Computed values

Q: What does HSE06 hybrid DFT give for Nb₂Mn₃Al (space group P6₃/mmc, No. 194) (remark: doubtful)?
A: The ΔEf is 0.1 eV atom⁻¹.

Task: estimate the WC result for Li at the Ga position in InGaZnO₄ (IGZO) (space group R3m, No. 160) (1 in 7) (remark: doubtful: it includes the strain energy of another functional's geometry).
Answer: substitutional energy 3.2 eV

Q: What does rev-vdW-DF2 give for Pb substituting for Ge (next to 1 Ge and 4 Rh) in Y2IrRh3Ge4 (space group C222) (1 in 12)?
A: The DOS near EF (about ±0.4 eV) is 0.452 states/eV per atom.

Q: What does DFT-LDA give for the (010) face of Cs₂PdTe₂ (space group Immm, No. 71) (16.4 Å film)?
A: The ionization potential is 3.7 eV.

Task: estimate the PET-OMat-S (machine-learned potential) result for the (001) face of U₂RuC₂ (space group I4/mmm, No. 139) (6.2 Å film).
Answer: E_surf 1.8 J/m²

Q: What does SevenNet-l3i5 (machine-learned potential) give for Cl at the F position in SrCuF₄ (space group I4/mcm, No. 140) (1 in 16)?
A: The substitutional energy is 2.3 eV.

Task: estimate the DFT (PBEsol) result for SrCoSeO6 (space group P312).
Answer: computed electronic band gap 0.0 eV

Q: What does r2SCAN meta-GGA give for YLuSc₂O₆ (space group R3, No. 146)?
A: The lattice parameter along the a axis is 5.523 angstrom and the lattice parameter c is 14.40 angstrom.

Experiment gives undoped Pb3O4 (red lead, P42/mbc) a band gap of 2.14 eV.
Task: estimate the r2SCAN+rVV10 result for As substituting for O (site 1 of 2) in Pb3O4 (space group P42/mbc) (1 in 16) (remark: doubtful).
Answer: computed width of the largest electronic gap close to EF 0.526 eV

Q: What does HSE06 hybrid DFT give for a neutral vacancy on the Sn sublattice (next to 4 Cu) in Au₂Cu₃InSn₆ (space group Cm, No. 8) (36-atom cell)?
A: The DOS near EF (about ±0.4 eV) is 0.332 states/eV per atom.

Q: What does HISS give for the (100) face of YAu₄ (space group C2/m, No. 12) (10.0 Å film)?
A: The computed electronic band gap is 0.0 eV.

Task: estimate the r2SCAN meta-GGA result for As substituting for Te (site 1 of 3) in WMoSTe3 (space group Cm) (1 in 12) (remark: doubtful: the moment doesn't fit the electron count, so bands are partly filled on this k-mesh).
Answer: M_tot per cell 0.746 μ_B and largest atomic spin magnetic moment 0.147 μ_B

Task: estimate the HSE06 hybrid DFT result for a neutral vacancy on the Hf sublattice in Hf₄InGa (space group P4/mcc, No. 124) (24-atom cell).
Answer: DOS near EF (about ±0.4 eV) 0.645 states/eV per atom

Task: estimate the HSE06 hybrid DFT result for the (001) face of Rb₂TcBr₂I₄ (space group C2/m, No. 12) (18.9 Å film).
Answer: DOS near EF (about ±0.2 eV) 0.513 states/eV per atom

Task: estimate the HSE06 hybrid DFT result for a neutral Sn antisite on the Pd site in YPd₂Sn (space group P6₃/mmc, No. 194) (32-atom cell).
Answer: DOS near EF (about ±0.4 eV) 0.376 states/eV per atom

Q: What does mBEEF give for a neutral Si vacancy in TaTi5C4Si2 (space group P-3m1) (48-atom cell, from the pure elements) (remark: doubtful: it includes the strain energy of another functional's geometry)?
A: The defect formation energy is 2.1 eV.

Q: What does BEEF-vdW give for B at the Si position in wurtz-stannite Cu₂FeSiS₄ (1 in 4) (remark: doubtful: it includes the strain energy of another functional's geometry)?
A: The substitutional energy is 0.9 eV.

Q: What does r2SCAN meta-GGA give for a neutral vacancy on the Rh sublattice in Y₅Rh₂Au (space group Fmmm, No. 69) (32-atom cell, from the pure elements)?
A: The defect formation energy is 2.6 eV.

Task: estimate the r2SCAN meta-GGA result for ZrTiGeSi3 (space group C2).
Answer: average volume per atom 16 Å³ per atom

Q: What does HSE06 hybrid DFT give for the (100) face of ThCr2Si2-type GdIr₂Si₂ (6.1 Å film) (remark: not the ground state)?
A: The computed electronic band gap is 0.0 eV.

Task: estimate the DFT (PBEsol) result for the (10-10) face of Sc₃Ru₂PdIn₃ (space group P-62m, No. 189) (13.2 Å film).
Answer: E_surf 1.5 J/m²

Q: What does r2SCAN+SOC give for Y₂Pt₄NiGa₃ (space group C222, No. 21)?
A: The DOS near EF (about ±0.4 eV) is 0.517 states/eV per atom.

Q: What does r2SCAN meta-GGA give for Au at the Ti position (7-fold site) in Ti₃B₄ (space group C2/m, No. 12) (1 in 15)?
A: The lattice parameter along the a axis is 4.455 angstrom, the unit cell dimension b is 13.73 angstrom, the lattice parameter c is 3.035 angstrom, the doped-site bond distance d_avg, averaged over the 7 nearest neighbours is 2.450 angstrom and the relative change in mean atomic volume is 0.261 %.

Q: What does MGGAC give for the (100) face of Mg₄ScSe₅ (space group I4/mmm, No. 139) (7.7 Å film)?
A: The workfunction is 3.1 eV.